DFT results

Compound & Space group & System & measured & Method & Electron affinity [eV] \\
\hline
MgO & Fm-3m & (110) surface, 17.9 Å film & MgO (Fm-3m): electron affinity = 1 eV & DFT (LDA) & 2.36 \\
SnSi2 (100) & I4_1/amd & d_slab = 6.1 Å, hydrogen termination & - & DFT-PBEsol & 3.67 \\